Simulation summary

Crystal & Symmetry & System & Functional & Remark & Result & experiment \\
\hline
MoSeS & P$\bar{3}$m1 & +1.2% equibiaxial strain in (0001) & PBE+D3(BJ) & - & energy relative to the unstrained cell 3.787 meV/atom; mean in-plane stress, positive in tension 2.867 GPa & - \\
LuFe$_4$B & P6/mmm & - & PBE & - & largest spin moment on one atom 2.460 μB & - \\
NiO & Fm$\bar{3}$m & - & SevenNet-l3i5 (machine-learned potential) & not the ground state & bulk modulus 163 GPa & bulk modulus 195 GPa (bunsenite, periclase group, adiabatic, from compression data, Birch-Murnaghan fit) \\
Mg6CdZnO8 & P4/mmm & +1% uniaxial strain along [001] & PBEsol & - & mean electron mass 0.26 electron masses & - \\
Cd$_2$SnGeO$_6$ & R3 & - & PBE & - & mean electron mass 0.16 electron masses & - \\
Mg3Zn2Cd3Se8 & Pm & - & rSCAN & doubtful: it includes the strain energy of another functional's geometry & energy of formation -1.03 eV per atom & - \\
Ge$_5$Si & P$\bar{3}$m1 & - & r²SCAN & - & volume 22.3 Å³ per atom & - \\
thortveitite-type In$_2$Si$_2$O$_7$ & - & +3% equibiaxial strain in (100) & HSE06@PBE & - & calculated band gap 4.62 eV & - \\